Simulation summary

* Fm-3m BaTe(100) on Fd-3m Gd2Ti2O7(100): r2SCAN+rVV10 with HSE06 band edges (remark: 4f levels left out) band offset VBM(BaTe) − VBM(Gd₂Ti₂O₇) 2.67 eV, band offset CBM(BaTe) − CBM(Gd₂Ti₂O₇) 0.219 eV
* P2₁/c SrBiO₃(101̄)/F4̄3m GaSb(110) interface: r2SCAN+rVV10 with HSE06 band edges band offset VBM(SrBiO₃) − VBM(GaSb) -1.19 eV, band offset CBM(SrBiO₃) − CBM(GaSb) -0.710 eV
* Pna2₁ ZnSiN₂(010)/Fm3̄m CaF₂(110) interface: r2SCAN+rVV10 with HSE06 band edges band offset VBM(ZnSiN₂) − VBM(CaF₂) 4.34 eV, band offset CBM(ZnSiN₂) − CBM(CaF₂) -0.271 eV
* Fm3̄m MgS(100)/R3̄c Ga₂O₃(011̄2) interface: r2SCAN+rVV10 with HSE06 band edges band offset VBM(MgS) − VBM(Ga₂O₃) 1.63 eV, band offset CBM(MgS) − CBM(Ga₂O₃) 0.829 eV
* F-43m GaAs(100) on F-43m BN(100): r2SCAN+rVV10 with HSE06 band edges band offset VBM(GaAs) − VBM(BN) 2.89 eV, band offset CBM(GaAs) − CBM(BN) -1.60 eV
* Pnnm CaCl₂(010)/P6₃/mmc MoS₂(0001) interface, coincidence cell 2: r2SCAN+rVV10 with HSE06 band edges band offset VBM(CaCl₂) − VBM(MoS₂) -3.05 eV, band offset CBM(CaCl₂) − CBM(MoS₂) 2.55 eV
* Fm-3m NaCl(110) on R-3 CaSnO3(01-12), fit 4: r2SCAN+rVV10 with HSE06 band edges band offset VBM(NaCl) − VBM(CaSnO₃) -0.624 eV, band offset CBM(NaCl) − CBM(CaSnO₃) 1.26 eV
* Fm3̄m BaSe(100)/Fm3̄m KBr(100) interface: r2SCAN+rVV10 with HSE06 band edges band offset VBM(BaSe) − VBM(KBr) 1.94 eV, band offset CBM(BaSe) − CBM(KBr) -0.909 eV